First-principles data

compound	space group	case	theory	remark	result
PtSnO4	No. 109	n-type carriers	r2SCAN + SOC	The undoped crystal's own electrons and holes change the coefficient by 10 μV/K or more up to 10¹⁸ per cm³ at 900 K, and the second set's often at heavier doping and lower temperature too. Those values hang on the gap, and on giving electrons and holes the same relaxation time. r2SCAN usually makes a gap too narrow. HSE06 gives these bands a gap of 2.63 eV	Seebeck coefficient at 300 K (doping 1e+18 per cm³) -483 μV/K; Seebeck coefficient at 300 K (doping 1e+19 per cm³) -288 μV/K; Seebeck coefficient at 300 K (doping 1e+20 per cm³) -122 μV/K; Seebeck coefficient at 300 K (doping 1e+21 per cm³) -68 μV/K
Ca5Al6O14	No. 36	n-type carriers	HSE06 + SOC	-	Seebeck coefficient at 300 K (doping 1e+18 per cm³) -387 μV/K; Seebeck coefficient at 300 K (doping 1e+19 per cm³) -198 μV/K; Seebeck coefficient at 300 K (doping 1e+20 per cm³) -60 μV/K
layered LiRhO2	R-3m	holes	r2SCAN + SOC	-	Seebeck coefficient at 300 K (doping 1e+18 per cm³) 799 μV/K; Seebeck coefficient at 300 K (doping 1e+19 per cm³) 600 μV/K; Seebeck coefficient at 300 K (doping 1e+20 per cm³) 402 μV/K; Seebeck coefficient at 300 K (doping 1e+21 per cm³) 210 μV/K
Bi2Cu2O2TeSe	P4mm	holes	r2SCAN + SOC	The undoped crystal's own electrons and holes change the coefficient by 10 μV/K or more up to 10²⁰ per cm³ at 300 K, up to 10²⁰ at 600 K and up to 10²¹ at 900 K, and the second set's often at heavier doping and lower temperature too. Those values, of which some even have their sign reversed, hang on the gap, and on giving electrons and holes the same relaxation time. r2SCAN usually makes a gap too narrow. HSE06 gives these bands a gap of 0.25 eV	Seebeck coefficient at 300 K (doping 1e+18 per cm³) 24 μV/K; Seebeck coefficient at 300 K (doping 1e+19 per cm³) 66 μV/K; Seebeck coefficient at 300 K (doping 1e+20 per cm³) 206 μV/K; Seebeck coefficient at 300 K (doping 1e+21 per cm³) 72 μV/K